Within PBEsol ΔSCF on r2SCAN+rVV10 geometries, a surface O atom (bonded to H and Si, and to Hf of the adsorbate; donating an H bond to O; level with the adsorbate-free surface's top heavy atom) beside the adsorbed product of the step O-HfCl3* + H2 → O-HfHCl2* + HCl (earlier: HfCl4 binds at O-H and loses Cl as HCl) on α-cristobalite SiO2(101) surface with 4.9 single silanol groups per nm² (coverage 0.61 per nm²) (remark: its lab check passed, but had no case like this; the product may have lower forms) is found to have a BE(O 1s) relative to E_vac of the surface prior to adsorption (single-line experimental calibration) of 539.27 eV and a ΔBE(O 1s) vs. the substrate peak of 1.33 eV.